Simulation summary

At the DFT (r2SCAN) level, oxygen vacancy containing a single hydrogen atom, low-density amorphous InGaZnO4, 5.24 g/cc (Zn–H–Zn bridge in charge state -1, bonds of 1.59 and 1.65 Å, min. H···O separation 2.55 Å) (remark: a learned potential made the glass; this method's wavenumbers just missed their lab check) shows a highest harmonic wavenumber of H of 1756 cm⁻¹ and a QB(H) of -0.42 e. According to DFT (r2SCAN), V_O containing one H in amorphous In_10Ga_1Zn_1O_x (In–H–In bridge in charge state +1, bonds of 1.85 and 2.01 Å, min. H···O separation 2.58 Å) (remark: a learned potential made the glass; this method's wavenumbers just missed their lab check) has a highest harmonic wavenumber of H of 1463 cm⁻¹ and a QB(H) of -0.46 e. According to DFT (r2SCAN), an H at an O vacancy site in amorphous In W oxide with In and W in the atomic ratio 14:1 (In–H–In bridge in charge state -1, bonds of 1.71 and 2.06 Å, min. H···O separation 2.38 Å) (remark: a learned potential made the glass; this method's wavenumbers just missed their lab check) has a highest harmonic wavenumber of H of 1891 cm⁻¹ and a QB(H) of -0.40 e. According to DFT (r2SCAN), V_O containing one H in amorphous In_2Ga_1Zn_2O_x (charge state -1, H bonded to Ga (1.67 Å) and Zn (1.75 Å), closest O 2.64 Å away from H) (remark: a learned potential made the glass; this method's wavenumbers just missed their lab check) has a highest harmonic wavenumber of H of 1584 cm⁻¹ and a QB(H) of -0.47 e.